According to ωB97M-V with measured sublimation enthalpies, the reaction Ni(Me-amd)2(g) + 4 HCOOH(g) → Ni(s) + 4 HCN(g) + 8 CO(g) + 11 H2(g) (Me-amd: N,N'-dimethylacetamidinate) (remark: this method missed its lab check) has a reaction enthalpy at 298 K of 11.18 eV. At the ωB97M-V with measured sublimation enthalpies level, the reaction Ru(PhEt)(chd)(g) + 37/2 O2(g) → Ru(s) + 14 CO2(g) + 9 H2O(g) (PhEt: ethylbenzene, chd: 1,3-cyclohexadiene) (remark: this method missed its lab check) shows a reaction enthalpy at 298 K of -80.27 eV. At the ωB97M(2) with measured sublimation enthalpies and rev-vdW-DF2's formation energy of the solid level, the reaction Sc(N(CH3)2)3(g) + 1/2 Si2H6(g) → ScSi(s) + 3 CH3NCH2(g) + 3 H2(g) (remark: the same calculation in ωB97M-V missed its lab check) shows a reaction enthalpy at 298 K of 2.01 eV. According to CCSD(T) with measured sublimation enthalpies, the reaction WOF4(g) + 2/3 CH3CH2OH(g) → W(s) + 1/3 CO2(g) + CO(g) + 4 HF(g) has a reaction enthalpy at 298 K of 3.11 eV. At the ωB97M(2) with measured sublimation enthalpies level, the reaction RhCp(CO)2(g) + 11/8 O2(g) → Rh(s) + 3/4 CpH(g) + 5/4 CO2(g) + 2 CO(g) + 1/4 H2O(g) (remark: the same calculation in ωB97M-V missed its lab check) shows a reaction enthalpy at 298 K of -4.95 eV.